DFT results

Ti₂Ba₃O₇ (space group I4/mmm)
functional: PBEsol
mean electron effective mass: 0.61 electron masses

eta-Mn₃N₂ (space group I4/mmm), (001) in-plane biaxial strain of +3%
functional: PET-OMat-S (machine-learned potential)
volume: 10.1 Å³ per atom

alpha-cristobalite SiO₂, (001) in-plane biaxial strain of +1%
functional: PBEsol
lowest optical phonon at the zone centre (negative if imaginary): 38.43 cm⁻¹

AlInBP₃ (space group Pmn2₁)
functional: PBEsol
hole mass (harmonic mean over directions): 0.286 m_e
shear modulus (Hill average): 52.48 GPa
Young's modulus (Hill average): 132.1 GPa
Poisson's ratio (Hill average): 0.259
Vickers hardness (empirical estimate): 7.924 GPa

MoCaAsO₆ (space group P312), lattice parameters set to BaMoAsO₆ values
functional: PBEsol+DMFT
largest lasting moment of a d shell in the paramagnet: 0.551 μB
largest instantaneous moment of a d shell: 1.620 μB
mass enhancement of the quasiparticles: 1.815

BaSrZn2In2 (space group P-3m1)
functional: HSE06
remark: without LO-TO splitting
highest zone-center phonon frequency: 147 cm⁻¹

AlZnAgTi (space group Pmmm)
functional: PET-OMat-S (machine-learned potential)
bulk modulus: 100 GPa

Pd4Se (space group P-421c)
functional: r²SCAN+SOC
computed band gap: 0.00 eV
experiment: band gap 0 eV (a metal, no gap)